eakerite (Ca2Al2SnSi6O18(OH)2·2H2O): calculated and measured properties

### Density
| source | value | notes |
|---|---|---|
| lab | 2.93 g/cm³ | eakerite, single crystal |
| lab | 2.931 g/cm³ | eakerite, single crystal, calculated from X-ray cell |
| r2SCAN | 2.89 g/cm³ | calculated |